Ca2AlSi3 (calcium aluminum silicide) in Imm2, no. 44 | r²SCAN | field gradient Vzz (Al) 0.86 ×10²¹ V/m² | field gradient's asymmetry (Al) 0.54 | quadrupole coupling size (Al) 3.06 MHz | highest NQR line (Al) 0.875 MHz
Na3Tl3SnO8 (sodium thallium tin oxide) in R-3m, no. 166 | r²SCAN | field gradient Vzz (Na) -0.48 ×10²¹ V/m² | field gradient's asymmetry (Na) 0.31 | quadrupole coupling size (Na) 1.21 MHz | highest NQR line (Na) 0.617 MHz | field gradient Vzz (Tl) 15.7 ×10²¹ V/m² | field gradient's asymmetry (Tl) 0.17
SrTmInBr6 in P-31c | r2SCAN+rVV10 | formation energy -1.88 eV/atom
Rb3Os2Br9 in P63/mmc | r2SCAN+rVV10 | mean Bader basin volume (Rb) 27.9 Å³ | mean Bader basin volume (Os) 15.5 Å³ | mean Bader basin volume (Br) 33.6 Å³
intermetallic Ta6Cr5Ru in Immm, no. 71 | r²SCAN | electrons per atom (filled shells, Ta 5d) 3.9 | band centre from the Fermi level (filled shells, Ta 5d) -2.35 eV | electrons per atom (filled shells, Cr 3d) 5.2 | band centre from the Fermi level (filled shells, Cr 3d) -1.56 eV | electrons per atom (filled shells, Ru 4d) 7.3 | band centre from the Fermi level (filled shells, Ru 4d) -3.20 eV
Cs3NaHg2Cl8 in P-3m1 | HSE | computed least direct gap 4.18 eV | computed band gap with spin-orbit coupling 4.13 eV | computed least direct gap with spin-orbit coupling 4.13 eV
Rb3FeS3 (rubidium iron sulfide) in Cmce, no. 64 | r2SCAN+rVV10 | distance to the next valence band of its spin 0.00 eV
SrLa2SnC in P4/mmm | r²SCAN | states at Fermi level with spin-orbit coupling 0.18 per eV per atom
BiNO5Sr in Cm, no. 8 | r²SCAN | elastic constant (C11) 116 GPa | elastic constant (C12) 26.4 GPa | elastic constant (C13) 23.1 GPa | elastic constant (C22) 62.2 GPa | elastic constant (C23) 33.5 GPa | elastic constant (C33) 99.6 GPa
intermetallic Yb2Pd3Ga9 in C2/c, no. 15 | r²SCAN | states at the Fermi level 0.19 per eV per atom
NaBS2O8 in P2/c | r2SCAN shifted to the HSE06 gap | refractive index at long wavelengths 1.53 | electronic permittivity 2.34 | refractive index at 589 nm 1.54 | birefringence at long wavelengths 0.030 | birefringence at 589 nm 0.031 | Abbe number 89
intermetallic Sc4Ni2ZnGa in R-3m, no. 166 | r²SCAN | volume 17.1 Å³/atom
SrSnAs (strontium tin arsenide) in P4/nmm, no. 129 | r2SCAN+rVV10 | plasma frequency 4.04 eV | rms Fermi velocity 8.00 ×10⁵ m/s | resistivity times mean free path 27.1 ×10⁻¹⁶ Ω m² | lowest plasma frequency 1.97 eV | highest plasma frequency 4.75 eV | resistivity times mean free path along best axis 20.7 ×10⁻¹⁶ Ω m²
LiPbSb (lithium lead antimonide) in P4/nmm, no. 129 | r2SCAN+rVV10 | band centre from the valence band top (filled shells, Sb 5p) -2.15 eV
KLuCr2O8 (potassium lutetium chromium oxide) in P-3m1, no. 164 | r²SCAN | electrons per atom (filled shells, K 3p) 6.0 | band centre from the valence band top (filled shells, K 3p) -10.86 eV | electrons per atom (filled shells, Lu 5d) 1.1 | band centre from the valence band top (filled shells, Lu 5d) -2.78 eV | electrons per atom (filled shells, Lu 4f) 14 | band centre from the valence band top (filled shells, Lu 4f) -1.49 eV
intermetallic SrMgPd2Ga in I-4m2, no. 119 | r²SCAN | plasma frequency 5.28 eV | rms Fermi velocity 7.31 ×10⁵ m/s | resistivity times mean free path 13.9 ×10⁻¹⁶ Ω m² | lowest plasma frequency 4.53 eV | highest plasma frequency 5.62 eV | resistivity times mean free path along best axis 12.1 ×10⁻¹⁶ Ω m²
Fr2RbLaF6 in Fm-3m | r²SCAN | volume 24.9 Å³/atom
intermetallic ScFePt6 in P4/mmm, no. 123 | r²SCAN | field gradient Vzz (Sc) 0.00 ×10²¹ V/m² | field gradient Vzz (Fe) 0.30 ×10²¹ V/m² | field gradient's asymmetry (Fe) 0.00
NaRu(CO3)2 in R-3, 99Ru Mössbauer spectrum | r²SCAN | isomer shift against Ru metal (Ru) -0.70 mm/s | quadrupole coupling (Ru) 1.53 mm/s | field gradient Vzz (Ru) 19.7 ×10²¹ V/m² | field gradient's asymmetry (Ru) 0.11
Ca4Zr3TaN8 (calcium zirconium tantalum nitride) in R-3m, no. 166 | r²SCAN | unscreened plasma energy of free electrons 3.43 eV | least unscreened plasma energy over polarisations 3.37 eV | lowest plasmon 1.25 eV | width of clear window above plasmon 1.17 eV | sunlight absorbed by an opaque piece 67 % | daylight through a 10 nm film 82 %
Al2GeO5 in Cmcm, no. 63 | HSE | computed band gap 6.02 eV
intermetallic Sc5Sn2 in C2/c, no. 15 | r²SCAN | mean Bader basin volume (Sc) 17.0 Å³ | mean Bader basin volume (Sn) 39.2 Å³
Ti2PdIn in P4/mmm | r²SCAN | mean Bader charge (Ti) 1.05 e | mean Bader charge (Pd) -1.50 e | mean Bader charge (In) -0.60 e
intermetallic YMg6Zn6 in Immm, no. 71 | r²SCAN (remark: metallic, and in good metals electrons carry most of the heat) | bulk over shear modulus 1.31 | longitudinal sound speed 5.32 km/s | transverse sound speed 3.27 km/s | mean sound speed 3.61 km/s | Debye temperature 408 K | minimum lattice thermal conductivity 0.95 W/(m K)
Tl2Ag2TiS4 (thallium silver titanium sulfide) in P4_2/mcm, no. 132 | r2SCAN+rVV10 | mean Bader charge (Tl) 0.65 e | mean Bader charge (Ag) 0.34 e | mean Bader charge (Ti) 1.72 e | mean Bader charge (S) -0.92 e
K2MoOCl5 in I4mm | r2SCAN+U+rVV10 | magnetic moment 0.00 μB/atom
VMoIrSi (vanadium molybdenum iridium silicide) in F-43m, no. 216 | HSE | computed band gap 0.00 eV
Pt8In2As (platinum indium arsenide) in P4/mmm, no. 123 | r²SCAN | bulk modulus 213 GPa
AcF6H3 in R3m, no. 160 | r²SCAN | distance to the next valence band 0.14 eV
LiNa5O2Se in P4/mmm, no. 123 | r²SCAN | volume 19.0 Å³/atom
intermetallic LuPt in Pnma, no. 62 | r²SCAN | mean Bader charge (Lu) 1.70 e | mean Bader charge (Pt) -1.70 e
K2NHS2O6 in C2/c | r²SCAN | electron mass (at 21° from [101]) 0.54 m_e | electron mass (along b) 0.57 m_e | electron mass (at 9° from [10−1]) 0.58 m_e